Simulation summary

orthorhombic SrIr₂B₂ (Fddd), relaxed using the r2SCAN functional, a the shortest axis and c the longest by r²SCAN+SOC + Boltzmann transport with a constant relaxation time (remark: the same calculation in r2SCAN missed its lab check on Hall coefficients for a constant mean free path; the mean Hall coefficient's sign depends on the scattering that is assumed; so anisotropic that a polycrystal's value can lie far from the mean) → ordinary Hall coefficient R_0 at 295 K in a weak field parallel to a (negative for electron-like carriers) 17.2 ×10⁻¹⁰ m³/C, ordinary Hall coefficient for B ∥ b and ω_cτ ≪ 1 at 295 K (R_H < 0 for electrons) 0.716 ×10⁻¹⁰ m³/C, ordinary Hall coefficient R_0 in the low-field limit (T = 295 K, H ∥ c, negative for electrons) -15.9 ×10⁻¹⁰ m³/C, orientation-averaged normal Hall coefficient at 295 K (low field, negative for n-type conduction) 0.684 ×10⁻¹⁰ m³/C
H interstitial in amorphous In-Ga-Zn-O (In:Ga:Zn = 1:2:1), +1 charge state, OH with O bonded to Ga×2 (1.87/1.89 Å), d(H···O) = 1.58 Å to the next O by r2SCAN (remark: a learned potential made the glass; this method's wavenumbers just missed their lab check) → ω(O-H), harmonic stretch 2731 1/cm, O–H bond distance 1.016 Å, q_Bader(H) 0.63 e
diamond-cubic Ge (Fd-3m), Pd on Ge's site by HSE06 → Pd–Ge nearest-neighbour bond length for charge 0 2.37 Å, off-center displacement of Pd (charge state 0) 0.23 Å, Pd–Ge nearest-neighbour bond length for charge -1 2.37 Å, off-center displacement of Pd (charge state -1) 0.13 Å, Pd–Ge nearest-neighbour bond length for charge -2 2.35 Å, off-center displacement of Pd (charge state -2) 0.02 Å
homogeneous gas reaction in which CuI and AlCl₃ swap ligands to yield CuCl and AlCl₂I by collision-limit rate theory on ωB97M-V//ωB97X-D3(BJ) (remark: not checked against measurements; no saddle was found, and the real rate may be far lower; the pair may be trapped as a complex) → log10 of an upper limit on the reaction probability per collision at 100 °C in the high-pressure limit -7.1, log10 of an upper limit on the reaction probability per collision at 200 °C in the high-pressure limit -5.5, log10 of an upper limit on the reaction probability per collision at 300 °C in the high-pressure limit -4.5, log10 of an upper limit on the reaction probability per collision at 400 °C in the high-pressure limit -3.8
amorphous Ga₂O₃, O atom (bonded to 4 Ga; 2.65 Å from the defect) at an O vacancy holding one H (charge -1; as H on metal; the missing O was bonded to 3 Ga; nearest metals Ga at 1.7 Å, Ga at 1.9 Å, Ga at 2.2 Å, Ga at 2.7 Å and Ga at 3.2 Å) by LAK on r²SCAN geometries (remark: such values missed their lab check; a learned potential made the glass; metals trap two of the electrons, and in HSE06 such forms are almost never as stable as charge +1) → ¹⁷O quadrupole coupling constant (C_Q) 3.00 MHz
amorphous indium-zinc oxide (1:3 In:Zn), O atom (bonded to 2 In and 2 Zn at 2.00 to 2.16 Å), defect-free, melt-quenched sample 1 by r2SCAN (remark: such values missed their lab check; a learned potential made the glass) → ¹⁷O quadrupole coupling constant (C_Q) -1.24 MHz, EFG tensor asymmetry 0.84
P substituting for Al at the coincidence interface of Al-terminated θ-CuAl2(001) with TiN(001), optimal segregation site, A = 0.72 nm² per solute, coincidence lattice of 1:4 surface meshes, azimuthal rotation 0°, TiN strained by 0.3% and 0.3% by r2SCAN (remark: an idealized interface, with no sites tried inside the TiN) → nearest Cu neighbour distance from the P solute 2.45 Å, nearest Al neighbour distance from the P solute 2.49 Å, nearest Ti neighbour distance from the P solute 2.85 Å, nearest N neighbour distance from the P solute 3.07 Å, Voronoi volume V_V of solute P 16.1 Å³
vacuum-separated ZrO₂ (001) slab containing 6 cation planes and constructed from the non-centrosymmetric orthorhombic structure (space group Pca2_1), polar c axis, 1×2 supercell, 3 F⁻ adsorbed on the positive surface and as many O replaced by F on the negative surface per 53 Å² cell by HSE06 on r²SCAN+rVV10 geometries (remark: this method missed its lab check; the k-mesh can miss a band edge) → ionisation energy from the bulk band edge (polarisation's positive face) 8.29 eV, ionization energy (IE) from the bulk VBM at the face with negative polarization charge 8.57 eV
fourth transition state in the aqueous cleavage of the Si-N bond of Si(NH2)3-NHSiH3 (a cluster model of silicon nitride) by HF with H3PO4, 3 further explicit waters, etchant at 1 mol/L, its parts already together, associative path; at this point: H transfer by B3LYP-D4/C-PCM → internuclear distance of the scissile Si–N bond to the leaving group 1.775 Å, abs(ν_imag) 477 1/cm
Σ41 (540)[001] symmetric tilt grain boundary in fcc Au by r2SCAN (remark: may depend on the cell's size) → site-to-nucleus distance of the largest interstitial site 2.29 Å
a free-standing (001) film of 8 cation layers cut from tetragonal (P42/nmc) HfO2, indexed on a 3.6 × 3.6 × 5.2 Å cell, in-plane lattice relaxed, with areas as cut, bare by PBEsol on r²SCAN+rVV10 geometries (remark: not checked against measurements) → E(parent bulk) − E(monoclinic P21/c bulk) 134.8 meV per cation
isolated Si⁰–Y⁰ atom pair, collision: head-on, energy: CM frame, electronic state: lowest found by scalar-relativistic r²SCAN (remark: not checked against measurements) → classical turning point at 1000 eV 0.516 Å, classical turning point at 3000 eV 0.3404 Å